Computed values

Q: What does WC give for Zn6Nb2Ti (space group P6/mmm, #191)?
A: The mean density of states in a window of roughly ±0.2 eV centred on EF is 0.583 states/eV per atom.